NbVO$_4$ (001) surface (space group I4$_1$/a), film thickness 10.1 Å by PBEsol+DMFT → maximum long-time d-shell magnetic moment in the paramagnetic phase 1.933 μ_B, largest instantaneous d-electron local moment 2.145 μ_B
GaInSe$_3$ (space group C2/m), Hg atom occupying a Ga lattice site (HgGa), substitution level 1/6 by r²SCAN+D3(BJ) → lattice constant a 13.10 Å, cell length b 3.883 Å, lattice parameter c 10.44 Å, average distance from the dopant site to its 4 nearest neighbors 2.701 Å, lattice volume change on a per-atom basis -0.107 %